DFT results

transition-state theory on rev-vdW-DF2//r2SCAN+rVV10 run on clean TiN(100) surface, reaction [C2H3O2]* + Mo(CO)6 → [C2H3O2]Mo(CO)5* + CO at a full inhibitor layer of acetic acid (bound by AcOH → C2H3O2* + ½ H2; 5.6 per nm²), less one molecule per cell,, surface cell area 1.78 nm², p = 10 Pa (remark: not checked against measurements; an upper limit; other bonds change too; with estimated vibrations) finished: log10 kr (reverse reaction, kr in s⁻¹) at 250 °C = 9.6
transition-state theory on r2SCAN+rVV10 run on bare Ru(10-10) surface, reaction RuO4 → RuO3* + O*, surface cell area 0.92 nm², p = 10 Pa (remark: this method missed its lab check on sticking probabilities; a higher saddle may lie on the way; other bonds change too; r2SCAN+rVV10's magnetism here may be an artefact) finished: log10 kr (reverse reaction, kr in s⁻¹) at 250 °C = 9.7